1. C10H15N3O8 (P1), at 2 GPa: HSE06+D3 maximum first-shell bond length around nitrogen 1.040 angstrom, (V − V_0)/V_0 -8.184 %
2. SNF3 (No. 62), at 6 GPa: HSE06+D3 maximum first-shell bond length around nitrogen 1.397 angstrom
3. marcasite-type RhN2, -0.8% uniaxial strain along [010]: r2SCAN maximum first-shell bond length around nitrogen 1.303 angstrom, mean ε_trans 0.128 %
4. Sr2TaNO3 (Immm), +1.5% biaxial strain in the (001) plane: HSE06 maximum first-shell bond length around nitrogen 2.057 angstrom, relative change in the (001) interplanar spacing -0.893 %
5. MgLa3N (No. 47), -1% biaxial strain in the (010) plane: r2SCAN maximum first-shell bond length around nitrogen 2.602 angstrom, relative change in the (010) interplanar spacing 0.618 %
6. Sc3InAl2N6 (Amm2), +2.4% uniaxial strain along [010]: HSE06 maximum first-shell bond length around nitrogen 2.335 angstrom, mean ε_trans -0.583 %
7. Zr3AlN (No. 63), +1% uniaxial strain along [010]: r2SCAN maximum first-shell bond length around nitrogen 2.303 angstrom, mean ε_trans -0.251 %
8. Ta3N5 (Cmcm), +0.5% biaxial strain in the (100) plane: r2SCAN maximum first-shell bond length around nitrogen 2.272 angstrom, relative change in the (100) interplanar spacing -0.471 %
9. C14H18Ag2Cl4N2 (No. 12), -1.5% biaxial strain in the (001) plane: HSE06+D3 maximum first-shell bond length around nitrogen 1.346 angstrom, relative change in the (001) interplanar spacing 0.869 %
10. SnSiN2 (Ima2), at 10 GPa: r2SCAN maximum first-shell bond length around nitrogen 1.759 angstrom, (V − V_0)/V_0 -6.066 %
11. Mg2Fe2Ge2N (C2/m), +0.5% biaxial strain in the (010) plane: r2SCAN maximum first-shell bond length around nitrogen 1.719 angstrom, relative change in the (010) interplanar spacing -0.658 %
12. C12H12N2Te2 (No. 2), at 8 GPa: r2SCAN+D3(BJ) maximum first-shell bond length around nitrogen 1.330 angstrom, (V − V_0)/V_0 -23.99 %
13. C14H24N2NiO15P4 (No. 15), at 1.5 GPa: r2SCAN+rVV10 maximum first-shell bond length around nitrogen 1.347 angstrom, (V − V_0)/V_0 -5.550 %
14. NbW2CN2 (No. 38), -3% uniaxial strain along [100]: r2SCAN maximum first-shell bond length around nitrogen 2.217 angstrom, mean ε_trans 0.706 %
15. CH4N2S (No. 26), at 1 GPa: HSE06+D3 maximum first-shell bond length around nitrogen 1.016 angstrom, (V − V_0)/V_0 -7.473 %
16. C2N2S2Se (Pnma), at 1.5 GPa: r2SCAN+D3(BJ) maximum first-shell bond length around nitrogen 1.163 angstrom, (V − V_0)/V_0 -8.393 %